{"formula": "Sr + Ru system (two neutral atoms in free space)", "case": "collision: head-on, energy: CM frame, electronic state: lowest found", "xc": "scalar-relativistic CCSD(T)", "remark": "not checked against measurements", "minimum internuclear distance at a collision energy of 1000 eV [Å]": 0.660, "minimum internuclear distance at a collision energy of 3000 eV [Å]": 0.4696}
{"formula": "an O vacancy with added N near the interface of amorphous Al2O3 on bixbyite In2O3(001)", "case": "0.0 Å into the bixbyite In2O3 from interface 1", "xc": "HSE06", "remark": "one site in one model; not checked against measurements", "N binding energy at fixed charge state q = 0 (free-atom reference, positive = bound) [eV]": 4.24, "binding energy with respect to free atomic nitrogen for a Fermi level at the conduction-band edge of bixbyite-type In2O3 (positive means favourable) [eV]": 4.77}
{"formula": "dissociative attachment process e + NbOBr → Br⁻ + NbO in the gas phase", "xc": "CCSD(T)//ωB97X-D3(BJ)", "remark": "not checked against measurements; some of this molecule's thresholds have a large triples correction", "thermodynamic threshold energy at 0 K [eV]": 0.56}
{"formula": "molybdenite (molybdenum disulfide)", "sg": "P63/mmc", "case": "Pb_Mo defect, dopant-favourable growth limit, (Δμ_Pb, Δμ_Mo) = (-1.34, -2.97) eV with respect to the elements", "xc": "r2SCAN+rVV10 with HSE06 band edges", "remark": "not checked against measurements", "defect formation energy of the +1 charge state for EF at the valence band edge [eV]": 5.15, "defect formation energy of the 0 charge state for EF at the valence band edge [eV]": 5.09, "defect formation energy of the -1 charge state for EF at the valence band edge [eV]": 5.55, "defect formation energy of the -2 charge state for EF at the valence band edge [eV]": 6.51, "E_form (EF at midgap) [eV]": 4.81}
{"formula": "wz-GaN with a cation-site Lu concentration of 33.3%", "case": "(0001) film, biaxial strain ε = -3%, one quasi-random cation arrangement in a Ga32Lu16N48 cell", "xc": "r2SCAN", "remark": "the same calculation in r2SCAN+rVV10 missed its lab check", "ordinary component of the high-frequency dielectric tensor, E ⊥ c": 5.73, "high-frequency relative permittivity ε∞ along c": 5.91}
{"formula": "aqueous [Ba(C5H7O2)(H2O)7]⁺", "case": "distorted tricapped trigonal prismatic, singlet, ligand bound by 2 carbonyl O; ligand, in any protonation state: acetylacetonate", "xc": "B3LYP-D4/C-PCM with no outer waters", "shortest bond length from Ba to the ligand's carbonyl O [Å]": 2.760, "longest bond length from Ba to the ligand's carbonyl O [Å]": 2.765, "distance from Ba to the nearest coordinated water oxygen [Å]": 2.818, "length of the longest barium–water bond [Å]": 2.939}
{"formula": "the gas-phase dissociative electron attachment e⁻ + Pt(C2H4)(CO)3 → Pt(C2H4)(CO)2⁻ + CO", "xc": "ωB97M-V//ωB97X-D3(BJ)", "remark": "not checked against measurements", "thermodynamic threshold energy at 0 K [eV]": -0.17}
{"formula": "gaseous Mo(NCMe)", "case": "name: (acetonitrile)molybdenum", "xc": "r2SCAN-D4//ωB97X-D3(BJ)", "remark": "not checked against measurements; an electronic state is unsure", "ionisation energy (vertical) [eV]": 7.23}
{"formula": "a-GaZnO (Ga:Zn = 5:1)", "case": "O atom (bonded to 3 Ga at 1.86 to 1.92 Å) (the highest in coupling of 3 such), sample 2, generated by quenching, no defect introduced", "xc": "r2SCAN with semicore states", "remark": "such values missed their lab check; a learned potential made the glass", "¹⁷O QCC (C_Q) [MHz]": 6.18}
{"formula": "reaction of [TaO(OH)3(H2O)2] with C4H7NO4 in water to give [Ta(C4H5NO4)(OH)3] and 3 H2O", "case": "ligand, in any protonation state: L-aspartate", "xc": "ωB97M-V/SMD//B3LYP-D4 with 12 explicit outer waters plus a DLPNO-CCSD(T) correction found without them", "remark": "not checked against measurements, and ωB97M-V/SMD's mean absolute error on binding constants is 1.8 log units", "logarithmic equilibrium constant log K at 25 °C": 0.4}
{"formula": "(100) slab in vacuum with 10 cation layers cleaved from bulk α-PbO2-type TiO2 (space group Pbcn)", "case": "indices defined for lattice constants 4.5, 5.5, 4.9 Å, nothing adsorbed", "xc": "r2SCAN+rVV10", "remark": "not checked against measurements", "d_1,2 (cation layers numbered from the surface, mean of both surfaces) [Å]": 2.239, "d_2,3 (cation layers numbered from the surface, mean of both surfaces) [Å]": 2.258, "d_3,4 (cation layers numbered from the surface, mean of both surfaces) [Å]": 2.264, "d_4,5 (cation layers numbered from the surface, mean of both surfaces) [Å]": 2.266, "d_5,6 (cation layers numbered from the surface, mean of both surfaces) [Å]": 2.266}
{"formula": "bond scission of adsorbed CH2CHCHO that gives CHCHCHO* and H* on copper (111)", "xc": "optB88-vdW//rev-vdW-DF2", "remark": "not checked against measurements", "reaction energy with each species adsorbed separately [eV]": 0.58}
{"formula": "BCl3 + AlI3 → BCl2I + AlClI2 ligand-exchange transition state in the gas phase", "case": "step 1 of the 2-step path with 2S+1 = 1", "xc": "ωB97X-D3(BJ)", "Al-Cl bond distance (bond that forms during the reaction) [Å]": 2.39, "MBO of the Al–Cl bond that forms in the reaction": 0.52}
{"formula": "reaction RhH(CO)3(g) → Rh(CO)3(g) + H(g)", "xc": "CCSD(T)//ωB97X-D3(BJ)", "remark": "not checked against measurements", "bond strength (BDE, 0 K) [eV]": 3.08}
{"formula": "HCl (one molecule) on hexagonal bilayer SiO2 (free-standing, no defects)", "case": "at the equilibrium physisorption geometry", "xc": "r2SCAN+rVV10", "vertical distance from the center of mass (COM) to the sheet's midplane [Å]": 4.63, "angle between the line from the molecule's Cl to its H and the normal that points away from the sheet [degrees]": 133, "Bader charge of the molecule [e]": -0.01, "shortest H(molecule)–O(sheet) distance [Å]": 2.19, "Cl-H bond length in the molecule [Å]": 1.281, "maximum displacement of the membrane atoms [Å]": 0.08}
{"formula": "3C-SiC", "sg": "F-43m", "case": "Nb on Si's site, charge +1", "xc": "PBEsol (partly with r2SCAN force constants) + T-matrix", "remark": "not checked against measurements; the defect's scattering is probably a little low; a weak resonance can come from the cell's size; from a small supercell, whose images affect the defect strongly", "ν_res for phonon scattering [THz]": 4.9}